| formula | case | method | distance between the H-Mo neighbours that the load stretches most (at 0% strain) [Å] | radius of the largest void, to the nearest nucleus (at 0% strain) [Å] |
|---|---|---|---|---|
| interstitial H at the Σ5 (310)[001] symmetric tilt grain boundary in bcc Mo | one H atom per 0.31 nm² of boundary, pulled along its normal at 0 K with the lateral lattice held, 52-site bicrystal 5.2 Å across at its narrowest with boundaries 13 Å apart, strain counted from the clean bicrystal's length | r2SCAN | 2.17 | 2.2 |